| Formula | Symmetry | Case | Method | Remark | Result |
|---|---|---|---|---|---|
| Nb4ZnAlN2 | No. 187 | - | r2SCAN | - | ΔHf -0.71 eV atom⁻¹ |
| BeMgCd2Te2Se2 | No. 35 | - | r²SCAN-L | - | mixing energy relative to BeMgCd2Te4 and BeMgCd2Se4 in the P-42m structure 18.58 meV atom⁻¹ |
| TaGa2Al | I-4m2 | - | PBEsol | - | lowest zone-centre optic mode frequency (negative when imaginary) 98.64 cm^-1; phonon-induced electrical resistivity parallel to the basal plane at room temperature 24.10 μΩ-cm; phonon contribution to the c-axis resistivity at room temperature 33.26 μΩ-cm; total EPC strength λ 0.116; conduction-electron mean free path at room temperature 25.08 nm |
| La2AlTe | No. 123 | - | r2SCAN | - | density of states within about 0.2 eV of the Fermi energy 0.818 states/eV per atom; average vF 3.317 10⁵ m/s; orientationally averaged unscreened plasma frequency 3.060 eV; Drude plasma frequency for light polarized in the basal plane 2.767 eV; ωp ∥ c 3.576 eV; ρ0λ averaged over transport directions 22.05 10⁻¹⁶ Ω m² |
| HfTiN2S | I4mm | +1% biaxial strain in the (001) plane | HSE06 | - | theoretical VBM–CBM gap 1.70 eV |
| Cr2Mn | No. 63 | -1.6% (010) biaxial strain | HSE06 | - | density of states within about 0.2 eV of the Fermi energy 0.694 states/eV per atom; strain energy Es 10.23 meV atom⁻¹; mean in-plane stress (negative in compression) -9.698 GPa |
| ordered W0.5Mo0.5Pt2 | No. 123 | +2.4% strain applied along the [001] axis | r2SCAN | - | a-axis length 2.739 Å; c 12.32 Å; ρ 19.04 g/cm³; average nearest-neighbour interatomic distance 2.739 Å; minimum distance from W to its nearest neighbors 2.739 Å; maximum first-shell W–neighbour separation r_max 2.755 Å |
| Ca3BrCl5 | Amm2 | - | PBEsol | - | total (electronic + ionic) dielectric constant 10.8 |
| Cd2HgSSe2 | No. 36 | - | PET-MAD-S 1.6 (machine-learned potential) | without LO-TO splitting | ω_max(Γ) 265 cm^-1 |
| ordered Mg0.25Hg0.75Se | No. 121 | - | r2SCAN | - | theoretical VBM–CBM gap 0.30 eV |
| HfZr2 | P-6m2 | - | rev-vdW-DF2 | - | V/N 22.6 Å^3/atom |
| Ba3S2Te | No. 164 | - | PET-OMAD-S+D3(BJ) (machine-learned potential) | - | lowest zone-centre optic mode frequency (negative when imaginary) 65.21 cm^-1 |